Calculated properties

* ordered Si₁.₅Ge₁.₅N₄ [No. 146], neutral Ge-site vacancy, 28-atom cell, chemical potentials of the pure elements: PBE+D3 (remark: doubtful: it includes the strain energy of another functional's geometry) formation energy 7.78 eV
* disilicon dinitride oxide (Si₂N₂O) [No. 36], neutral O-site vacancy, 40-atom cell, chemical potentials of the pure elements: r2SCAN formation energy 5.91 eV
* AuCu3-type YIn3 [Pm-3m], neutral In-on-Y antisite, 32-atom cell, In-rich: PBEsol (remark: doubtful) formation energy 0.83 eV
* Cl₃Cs₂F₃Tl₂ [No. 160], neutral Cs-site vacancy (12-fold site), 30-atom cell, chemical potentials of the pure elements: PBE formation energy 4.96 eV
* platinum digermanide (PtGe₂) [No. 58], neutral native Pt interstitial, 24-atom supercell, Pt-rich conditions: LDA (remark: doubtful: it includes the strain energy of another functional's geometry) formation energy 0.63 eV
* Cl₃PY₂ [No. 123], neutral native P interstitial, 24-atom cell, chemical potentials of the pure elements: PBEsol formation energy 2.10 eV
* molybdenum mononitride (MoN) [No. 194], neutral Mo-site vacancy (site 2 of 2), 32-atom supercell, N-rich conditions: PBE formation energy -0.78 eV
* NTiZr [No. 31], neutral Ti-on-Zr antisite defect, 24-atom cell, chemical potentials of the pure elements: r2SCAN formation energy 0.00 eV
* In₂NP [No. 160], neutral P-site vacancy, 28-atom cell, chemical potentials of the pure elements: PET-OMat-S (machine-learned potential) formation energy 0.28 eV
* cesium hexachloroplatinate(IV) (Cs₂PtCl₆) [No. 225], neutral Pt-site vacancy, 36-atom cell, chemical potentials of the pure elements: r2SCAN+D3(BJ) (remark: doubtful: it includes the strain energy of another functional's geometry) formation energy 5.15 eV
* ordered Sn₀.₁₂₅Si₀.₈₇₅C [No. 6], neutral Si-site vacancy (site 4 of 7), 32-atom cell, chemical potentials of the pure elements: PET-OMat-S (machine-learned potential) formation energy 7.01 eV
* normal spinel dimagnesium titanate [No. 227], neutral Mg-on-Ti antisite defect, 28-atom cell, chemical potentials of the pure elements: LDA (remark: doubtful: it includes the strain energy of another functional's geometry) formation energy 7.50 eV
* C₂Co₆MgTi [No. 123], neutral C-site vacancy, 40-atom cell, chemical potentials of the pure elements: r2SCAN (remark: doubtful: it includes the strain energy of another functional's geometry) formation energy -0.80 eV
* Ga4Al3Sb7 [Cm], neutral Sb vacancy (site 4 of 7), 42-atom cell, from the pure elements: PW91 (remark: doubtful: it includes the strain energy of another functional's geometry) formation energy 2.42 eV
* columbium (Nb), neutral monovacancy, 32-atom cell, chemical potentials of the pure elements: PBEsol formation energy 2.67 eV; vs measured: Nb (Im-3m): vacancy formation energy = 2.6 eV (monovacancy formation enthalpy, positron annihilation)
* ordered WSe₀.₂₅S₁.₇₅ [No. 8], neutral S-site vacancy (site 3 of 7), 24-atom cell, chemical potentials of the pure elements: r2SCAN+D3(BJ) formation energy 3.60 eV
* C₃Ge₄Sn [No. 156], neutral C-site vacancy (site 3 of 3), 32-atom cell, chemical potentials of the pure elements: SevenNet-0 (machine-learned potential) formation energy -0.20 eV
* antiperovskite Ca₃OSn, neutral Ca-site vacancy, 35-atom cell, chemical potentials of the pure elements: PBEsol formation energy 2.34 eV
* 3R-calcium disilicide, neutral Si-site vacancy, 48-atom supercell, Si-rich conditions: r2SCAN formation energy 2.63 eV
* ordered Sn₀.₂Si₀.₈C [No. 160], neutral Cu in an interstitial position, 30-atom cell, chemical potentials of the pure elements: LDA (remark: doubtful: it includes the strain energy of another functional's geometry) formation energy 4.56 eV
* NbO₈Ru₂Ti [No. 65], neutral O-site vacancy (next to 1 Nb, 1 Ru and 1 Ti), 24-atom cell, chemical potentials of the pure elements: MACE-MPA-0 (machine-learned potential) formation energy 3.55 eV
* SeTeW [No. 6], neutral native W interstitial, 24-atom cell, chemical potentials of the pure elements: optB88-vdW (remark: doubtful: it includes the strain energy of another functional's geometry) formation energy 5.19 eV
* CN₂Ti₃ [No. 164], neutral Ti-site vacancy (next to 6 N), 24-atom cell, chemical potentials of the pure elements: PET-OMAD-S (machine-learned potential) formation energy 4.70 eV
* aluminium (Al), neutral H in an interstitial position, 27-atom cell, chemical potentials of the pure elements: PBE+D3 formation energy 0.78 eV